DFT results

Compound, Symmetry, Case, Theory, Remark, Net moment [μB/atom]
Sc2MnNiAu8, #139, -, DFT-LDA, -, 0.3
VS2, R3m, -3.6% uniaxial strain along [1-100], r²SCAN+rVV10, -, 0.3
Cu2CoGeSe4, I-42m, -, AM05+SOC, -, 0.0
MnN, #139, -, optB88-vdW, -, 0.0
EuAgSeF, #129, -, r2SCAN meta-GGA, -, 1.7
K2CoF2Br2, C2/m, +2% biaxial strain in the (001) plane, TPSSh, -, 0.4
TiPdTe4, P-3m1, on the lattice of PtPdTe4, HSE06 hybrid DFT, -, 0.1
MnBi2, #58, -, HSE06 hybrid DFT, not the ground state; doubtful: it relaxed to a cell whose proportions differ from the given one's by over 8%, 1.5